Simulation summary

When a nanosheet of Sn2SeTe is calculated with LDA, the electron affinity χ is 3.74 eV.

When a nanosheet of WMoS3Se (-2% in-plane uniaxial strain perpendicular to the shortest lattice vector) is calculated with mTASK (remark: doubtful), the electron affinity χ is 3.82 eV.

We ran PBEsol on a nanosheet of Ge2Bi2Se5 and found that its electron affinity χ is 4.88 eV.

When a nanosheet of WMoO6 (strained +0.8% along both in-plane axes) is calculated with r2SCAN (remark: doubtful), the electron affinity χ is 6.85 eV.

We ran LDA on a nanosheet of Ga4TeSeS2 (remark: doubtful) and found that its electron affinity χ is 4.20 eV.

When a nanosheet of AgP2BiSe6 is calculated with PBEsol (remark: doubtful), the electron affinity χ is 4.27 eV.

We ran r2SCAN on a sheet of Ge2Bi2S5 (on the lattice of Ge2Bi2Se5) and found that its electron affinity χ is 5.50 eV.

We ran r2SCAN on a nanosheet of CuCl2 (+1.2% in-plane uniaxial strain perpendicular to the shortest lattice vector) and found that its electron affinity χ is 6.29 eV.